Calculated properties

Calculations on orthorhombic cuprous chromite in Cmcm, orthorhombic (+1.5% uniaxial strain parallel to [100]) with PET-OMat-S (machine-learned potential) yield a highest phonon frequency at q = 0 for the cell used in the calculation of 717.4 cm-1. With r2SCAN meta-GGA, we obtain for rhombohedral Pt4Ge4Te3S in R3, rhombohedral a highest phonon frequency at q = 0 for the cell used in the calculation of 280.6 cm-1 and an enthalpy of mixing ΔH_mix from the P213 end members PtGeTe and PtGeS of 46.05 meV/atom.